Calculated properties

[HSE06] Ca₂Pt₃AlSi₄ in C222: density of states within about 0.4 eV of the Fermi level = 0.288 states/eV per atom
[HSE06] LaPd₉In₂ in P4/mmm, neutral lanthanum-on-indium antisite, cell size N_atoms = 24: density of states within about 0.4 eV of the Fermi level = 0.244 states/eV per atom
[PBEsol] Ag₂AlTe₃ in Cc, neutral missing tellurium atom (site 3 of 3), cell size N_atoms = 36: density of states within about 0.4 eV of the Fermi level = 0.423 states/eV per atom
[r2SCAN+rVV10] VNi in P4/nmm, neutral missing vanadium atom, cell size N_atoms = 32: density of states within about 0.4 eV of the Fermi level = 0.883 states/eV per atom
[HISS] V₂CS₂ in R3̄m, arsenic-on-sulfur substitution, substitution level 1/14: density of states within about 0.4 eV of the Fermi level = 0.235 states/eV per atom
[vdW-DF3-opt2] Sc₆PdSi₂ in P31m, bismuth-on-silicon substitution, substitution level 1/6 (remark: doubtful: the cells may differ in a second way, such as a distortion that only some of them made, so their differences needn't come from the stated change): density of states within about 0.4 eV of the Fermi level = 1.223 states/eV per atom
[r2SCAN+SOC] orthorhombic PtSi in Pnma: density of states within about 0.4 eV of the Fermi level = 0.231 states/eV per atom
[r2SCAN+SOC] TiPt₂Ga in Pmmn, neutral gallium-on-titanium antisite, cell size N_atoms = 32: density of states within about 0.4 eV of the Fermi level = 0.504 states/eV per atom